Computed values

non-crystalline Ga-Zn oxide of metal composition Ga:Zn = 5:1, O atom (bonded to 3 Ga; 2.81 Å from the defect) at interstitial H (charge -1; as H on metal; nearest metals Ga at 1.6 Å, Ga at 2.3 Å, Ga at 2.8 Å, Ga at 2.9 Å and Zn at 3.0 Å)
functional: HSE06 on r2SCAN geometries
remark: such values missed their lab check; a learned potential made the glass; usually not the lowest form at this charge
¹⁷O quadrupole coupling C_Q (eQV_zz/h): 5.83 MHz